DFT results

[DFT-r2SCAN] Pd3IrGe4 [C2/m]: formation energy from the elements = -0.3 eV atom⁻¹
[DFT-PBEsol] Nb2WRu4Co [C2/m]: V/N = 14 Å^3/atom